Calculated properties

DFT (PBEsol) run on Cd4MgS2Se4Zn [Cm] finished: mean atomic volume = 25.6 Å^3/atom
OFR2 run on CoV [Pm-3m] finished: computed electronic band gap = 0.00 eV
r2SCAN+D3(BJ) run on LaH2Cl [R-3m], sheet, 2 layers finished: conduction band minimum below the vacuum level = 3.84 eV
r2SCAN+rVV10 run on CoFeZr4 [I422] finished: density of electronic states g(E) within roughly 0.4 eV on either side of the Fermi level = 0.934 states/eV per atom
vdW-DF-C09 run on Ga3RhY2(10-10) surface [P63/mmc], 4.7-Å-thick slab finished: work function Φ = 2.58 eV
WC run on Rb2LiFeF6 [Fm-3m], Sn substituting for Fe, 1 in 4 finished: total spin moment per cell = 14 Bohr magnetons, maximum atom-resolved spin moment = 3.950 Bohr magnetons
DFT (PBEsol) run on Ba2LaO6Ta [R-3], Lu atom occupying a Ta lattice site (Lu_{Ta}), site fraction 1/4 (remark: doubtful) finished: substitutional energy = 4.04 eV
DFT (r2SCAN) run on La5SnTe4 [I4/m], Lu substituting for La (next to 1 Sn and 5 Te), 1 in 15 finished: density of electronic states g(E) within roughly 0.4 eV on either side of the Fermi level = 0.544 states/eV per atom
DFT (PBEsol) run on Ag3Cu4 [R3] finished: density of electronic states g(E) within roughly 0.4 eV on either side of the Fermi level = 0.289 states/eV per atom
vdW-DF-cx run on Hf2IrO8W [Cmmm] finished: computed electronic gap between occupied and empty levels = 0.000 eV
HISS run on CoAs2O6 [P-31m], (11-20) surface, 7.2 Å film (remark: not the ground state) finished: net magnetic moment μ = 0.33 μB per atom
DFT (PBEsol) run on Cr4Se8Sr [R-3m], Ta atom occupying a Cr lattice site (Ta_{Cr}) (site 1 of 2), site fraction 1/8 finished: density of electronic states g(E) within roughly 0.4 eV on either side of the Fermi level = 0.407 states/eV per atom, DOS spin polarization near E_F = 66.82 %, total spin moment per cell = 19.15 Bohr magnetons, maximum atom-resolved spin moment = 2.757 Bohr magnetons
rev-vdW-DF2 run on ordered HfS0.4Se1.2Te0.4 [P3m1] finished: density of electronic states g(E) within roughly 0.4 eV on either side of the Fermi level = 0.202 states/eV per atom
DFT (LDA) run on AsLaNiRhSn [P4/nmm] (remark: doubtful: it includes the strain energy of another functional's geometry) finished: ΔE_f = -0.83 eV/atom
OFR2 run on ordered MoGe0.75Si1.25 [P4mm], Nb atom occupying a Mo lattice site (Nb_{Mo}) (site 4 of 4), site fraction 1/16 (remark: doubtful: it includes the strain energy of another functional's geometry) finished: substitutional energy = -0.10 eV
r2SCAN-L run on CGaMo2 MAX phase [P63/mmc], Ru atom occupying a Mo lattice site (Ru_{Mo}), site fraction 1/16 (remark: doubtful: it includes the strain energy of another functional's geometry) finished: substitutional energy = 0.68 eV
PBEsol+DMFT run on Br6K2V(001) surface [C2/m], 11.8-Å-thick slab finished: largest screened d-shell local moment in the paramagnetic phase = 1.119 Bohr magnetons, maximum equal-time d-shell moment = 1.741 Bohr magnetons
DFT (LDA) run on As2GaSe3Y6 [C2/m], neutral Ga self-interstitial (Ga_{i}), relative to the pure elements, supercell of 36 atoms (remark: doubtful: it includes the strain energy of another functional's geometry) finished: ΔE_f = 1.06 eV
DFT (PBEsol) run on Cu8Pt [I4/mmm], neutral vacancy on the Cu sublattice (V_{Cu}) (next to 11 Cu and 1 Pt), 27-atom simulation cell finished: density of electronic states g(E) within roughly 0.4 eV on either side of the Fermi level = 0.331 states/eV per atom
r2SCAN+rVV10 run on GeZr2(001) surface [P4/nmm], 7.7-Å-thick slab (remark: doubtful: it includes the strain energy of another functional's geometry) finished: E_surf = 1.99 J/m2
hybrid DFT (HSE06) run on NiRh2Zn4 [I4/mmm], Ga atom occupying a Zn lattice site (Ga_{Zn}), site fraction 1/16 (remark: doubtful: it includes the strain energy of another functional's geometry) finished: substitutional energy = -0.80 eV
PET-OMat-S (machine-learned potential) run on RePt3Fe4 [Fmm2] (remark: not the ground state) finished: shear modulus (VRH average) = 113.7 GPa, isotropic Young's modulus in the Voigt–Reuss–Hill (VRH) scheme = 299.7 GPa, max. Γ phonon freq. (computed cell) = 268.9 1/cm, alloy formation enthalpy from the Pmma parent compounds ReFe and PtFe = 111.1 meV per atom, Poisson's ratio (Voigt–Reuss–Hill average) = 0.318, polycrystalline P-wave velocity = 5.126 km s⁻¹
PET-MAD-S 1.6 (machine-learned potential) run on ZrTa2 [P63/mmc] finished: bulk modulus B_0 = 138 GPa
HISS run on EuH6Mg2 [P4/mmm], Cd atom occupying a Mg lattice site (Cd_{Mg}), site fraction 1/8 finished: computed widest DOS gap near the Fermi level E_F = 2.083 eV, computed electronic gap between occupied and empty levels = 2.083 eV, total spin moment per cell = 28 Bohr magnetons, maximum atom-resolved spin moment = 6.850 Bohr magnetons